DFT results

Ba3Al3As5 [R-3c], self-trapped hole by r2SCAN+rVV10 → trapping energy E_trap 0.04 eV, energy level above the valence band maximum 0.38 eV, lattice distortion energy 0.34 eV
C12H12CdCl2N2O2 [P-1, #2], hole trapped by its own lattice distortion by r2SCAN+rVV10 → trapping energy E_trap 0.20 eV, energy level above the valence band maximum 0.64 eV, lattice distortion energy 0.44 eV, hopping barrier 0.09 eV
K-phase YSiO2N [C2/c], self-trapped electron by DFT (r2SCAN) (remark: By its imaginary polar vibration the perfect crystal would distort at 0 K, and these numbers are for the undistorted form) → trapping energy E_trap 0.35 eV, level depth from the CBM (E_CBM − E) 1.73 eV, lattice distortion energy 1.38 eV
In3AgP2Te2 [P-4m2, #115], excess electron self-trapped as a small polaron by r2SCAN+rVV10 (remark: no self-trapped carrier was found) → trapping energy E_trap 0.00 eV